Computed values

Task: estimate the PBEsol result for hafnium niobium nitride (HfNb₅N₆) in P-6m2.
Answer: volume 10.5 Å³/atom

Task: estimate the PBEsol result for Hg₄SeTe₂S in Aem2 (biaxially strained by -0.75% in the (001) plane).
Answer: volume 30.6 Å³/atom